First-principles data

[HSE] an N vacancy near the interface of SiO2 on Si3N4, 3.6 Å into the amorphous Si3N4 from interface 2, at a site bonded to 3 Si (remark: one site in one model; not converged with the cell's size; this method missed its lab check; includes rebonding): vertical transition level relative to the a-Si₃N₄ valence band maximum, q = +1 → 0 = 3.33 eV, energy gained by relaxing the defect in charge state 0 from the geometry of charge state +1 = 1.71 eV, vertical transition level relative to the a-Si₃N₄ valence band maximum, q = 0 → +1 = 0.39 eV, energy gained by relaxing the defect in charge state +1 from the geometry of charge state 0 = 1.23 eV, ΔQ (+1/0) = 5.2 amu^½ Å
[HSE] nitrogen vacancy (V_N) close to the interface between amorphous Al₂O₃ and amorphous Si₃N₄, 0.2 Å deep in the a-Si₃N₄ layer measured from interface 2, bonded to 2 Al and 2 Si (remark: one site in one model; a metastable level; the defect moves or rebonds away from this site; includes a wider rearrangement of the stack; not converged with the cell's size; this method missed its lab check; includes rebonding): vertical transition level relative to the a-Si₃N₄ valence band maximum, q = +2 → +3 = -0.13 eV, energy gained by relaxing the defect in charge state +3 from the geometry of charge state +2 = 3.15 eV, ΔQ (+3/+2) = 16.1 amu^½ Å